compound & space group & system & functional & remark & result \\
\hline
monoclinic Y2TaPdS6 & P21/c, monoclinic & - & r²SCAN+rVV10 & - & E_form -1.57 eV per atom \\
CdMn2S3 & Cc & - & DFT-r2SCAN & - & atomic volume 22.6 Å³ per atom \\
tetragonal HfNi6Si & P4/mmm, tetragonal & - & DFT-r2SCAN & - & bulk elastic modulus 216 GPa \\
ZrSnGe & Immm & - & DFT-r2SCAN & - & calculated bandgap 0.00 eV \\
tetragonal Cu5Si2 & P4/mmm, tetragonal & - & DFT-r2SCAN & - & E_form 0.05 eV per atom \\
orthorhombic Ba2SrAl2N4 & Pna21, orthorhombic & - & DFT-r2SCAN & - & calculated bandgap 2.36 eV \\
rhombohedral Zr3O5Se & R-3m, rhombohedral & - & r²SCAN+rVV10 & - & atomic volume 13.2 Å³ per atom \\
LiGa4PbAs3 & P-43m & - & DFT-r2SCAN & - & G 33 GPa; tensile modulus 82 GPa \\
monoclinic Mg3MoN4 & P21/m, monoclinic & - & DFT-r2SCAN & - & E_form -0.96 eV per atom \\
orthorhombic SrMnGa2O6 & Pnma, orthorhombic & - & r²SCAN+U & - & E_form -2.30 eV per atom \\
orthorhombic MnGeBO5 & Pnnm, orthorhombic & - & r²SCAN+U & - & atomic volume 10.3 Å³ per atom \\
orthorhombic CrSeI & Pmmn, orthorhombic & - & r²SCAN+rVV10 & the magnetic order is undecided & net spin moment 1.00 μB per atom \\
ZrAsSe & Immm & (001) surface & r²SCAN+D4 & - & surface energy 0.79 J/m² \\
triclinic LaNi2NO5 & P-1, triclinic & - & r²SCAN+U & the magnetic order is undecided & maximum magnetic moment on an individual atom 1.67 Bohr magnetons; magnetization 0.00 T; Fermi-level spin polarization magnitude 0.00 %; energy gain of the FM state over the most stable alternative spin configuration -15 meV per magnetic atom \\
orthorhombic I & Cmce & - & r²SCAN+rVV10 & - & E_form 0.00 eV per atom \\
tetragonal MnFeCo2 & P4/mmm, tetragonal & - & DFT-r2SCAN & - & E_form -0.20 eV per atom \\
orthorhombic MnRuGa6 & Cmmm, orthorhombic & - & DFT-r2SCAN & - & net spin moment 0.00 μB per atom \\
tetragonal Be8SiC5 & I-4m2, tetragonal & - & diffusion Monte Carlo on cohesion (with LDA's fixed nodes, against r²SCAN) & - & cohesive energy correction ΔE_coh from diffusion quantum Monte Carlo -0.27 eV per atom \\
layered Li2MnO3 & C2/m, monoclinic & - & r²SCAN+U & the magnetic order is undecided & net spin moment 0.00 μB per atom \\
monoclinic Fe2Ni2Ir & P21/m, monoclinic & - & DFT-r2SCAN & - & mass per unit volume 11.47 g cm⁻³; formation energy with respect to competing phases 74 meV per atom; atomization energy per atom 5.24 eV per atom; N(E_F) 0.61 per eV per atom \\
Heusler Co2ZrSn & Fm-3m & double counting: fixed, bands: r2scan, kelvin: 600 & r²SCAN+DMFT at 600 K with a fixed double counting, paramagnetic & - & E_g (DMFT, paramagnetic) 0.0 eV; maximum persistent local moment μ_loc (one Cartesian component, paramagnetic DMFT) 0.53 Bohr magnetons; largest instantaneous local magnetic moment along one axis from DMFT 1.42 Bohr magnetons \\
orthorhombic VNiSi & Pnma, orthorhombic & double counting: fixed, bands: pbesol, kelvin: 600 & PBEsol+DMFT at 600 K with a fixed double counting, paramagnetic & - & E_g (DMFT, paramagnetic) 0.0 eV; effective mass enhancement from dynamical mean-field theory 1.45; Sommerfeld constant per formula unit calculated within DMFT 8.6 mJ/(mol K²); maximum persistent local moment μ_loc (one Cartesian component, paramagnetic DMFT) 0.48 Bohr magnetons; largest instantaneous local magnetic moment along one axis from DMFT 1.97 Bohr magnetons \\
InMo3F12 & R-3m & - & DFT-r2SCAN & - & atomic volume 21.0 Å³ per atom \\
monoclinic Na2FeMoO4 & P2/m, monoclinic & - & r²SCAN+U & - & net spin moment 0.00 μB per atom \\